Computed values

HfV2N [Cmmm], on the lattice of HfTi2N; r²SCAN+rVV10; total magnetic moment per atom: 0.23 μB/atom